- Sc5AlGaN7 (R3m), -1% biaxial strain in the (0001) plane: r2SCAN meta-GGA lattice strain perpendicular to the (0001) planes 0.391 %
- V2MoO6 (P-31m), biaxially strained by +1.2% in the (0001) plane: r2SCAN meta-GGA lattice strain perpendicular to the (0001) planes -1.331 %
- Sc3O (P6322), +1% biaxial strain in the (0001) plane: r2SCAN meta-GGA lattice strain perpendicular to the (0001) planes -0.508 %
- InGa2TeSe2 (P3m1), +1% biaxial strain in the (0001) plane: HSE06+D3 lattice strain perpendicular to the (0001) planes -0.686 %
- V2CSb (P6_3/mmc), biaxially strained by +1.5% in the (0001) plane: r2SCAN meta-GGA lattice strain perpendicular to the (0001) planes -1.108 %
- Fe3Co2 (P-3m1), biaxially strained by -1.5% in the (0001) plane: DFT (PBEsol) lattice strain perpendicular to the (0001) planes 1.202 %
- Y8Pd (P-62m), biaxially strained by -1.6% in the (0001) plane: r2SCAN meta-GGA lattice strain perpendicular to the (0001) planes 1.273 %
- Zr4HfSiN2 (P-6m2), biaxially strained by +2.4% in the (0001) plane: r2SCAN meta-GGA lattice strain perpendicular to the (0001) planes -1.636 %
- Hf2Zr2Al3 (P6/mmm), +1% biaxial strain in the (0001) plane: r2SCAN meta-GGA lattice strain perpendicular to the (0001) planes -0.555 %
- Pb5Mg2Se2Te5 (R3m), +1.5% biaxial strain in the (0001) plane: HSE06 hybrid DFT lattice strain perpendicular to the (0001) planes -1.443 %
- Ba2LaSbO6 (R-3), biaxially strained by -0.5% in the (0001) plane: DFT (PBEsol) lattice strain perpendicular to the (0001) planes 0.546 %
- In3GaAl3P7 (R3m), biaxially strained by +1% in the (0001) plane: HSE06 hybrid DFT lattice strain perpendicular to the (0001) planes -0.521 %
- ZrVS2Se2 (P-3m1), biaxially strained by +2% in the (0001) plane: rev-vdW-DF2 lattice strain perpendicular to the (0001) planes -1.066 %
- V3FeAl2C2 (P3m1), biaxially strained by +1% in the (0001) plane: r2SCAN meta-GGA lattice strain perpendicular to the (0001) planes -0.654 %
- OsO2F4 (P6_1), biaxially strained by +0.5% in the (0001) plane: r²SCAN+D3(BJ) lattice strain perpendicular to the (0001) planes -0.157 %
- Y2Zr2Rh3 (R-3m), biaxially strained by -1% in the (0001) plane: r2SCAN meta-GGA lattice strain perpendicular to the (0001) planes 1.718 %
- Ni3AuSn2 (P6_3/mmc), biaxially strained by -0.75% in the (0001) plane: r2SCAN meta-GGA lattice strain perpendicular to the (0001) planes 0.514 %
- Sc2GeAt2 (R-3m), biaxially strained by -2% in the (0001) plane: r²SCAN+D3(BJ) lattice strain perpendicular to the (0001) planes 1.147 %
- MgCd3SeTe3 (P3m1), biaxially strained by -1.2% in the (0001) plane: HSE06 hybrid DFT lattice strain perpendicular to the (0001) planes 0.975 %
- Mg4Rh2PtAu (R-3m), biaxially strained by -1% in the (0001) plane: r2SCAN meta-GGA lattice strain perpendicular to the (0001) planes 0.591 %
- Fe2Mn3Pt (P-3m1), biaxially strained by -3.6% in the (0001) plane: DFT (PBEsol) lattice strain perpendicular to the (0001) planes 2.808 %
- PdCu2Te6 (P-31m), biaxially strained by +0.5% in the (0001) plane: r2SCAN meta-GGA lattice strain perpendicular to the (0001) planes -0.497 %
- Mo2S2SeTe (P3m1), -1% biaxial strain in the (0001) plane: r²SCAN+D3(BJ) lattice strain perpendicular to the (0001) planes 0.415 %
- NiAs-type AlAs (P6_3/mmc), biaxially strained by +2% in the (0001) plane: r2SCAN meta-GGA lattice strain perpendicular to the (0001) planes -0.987 %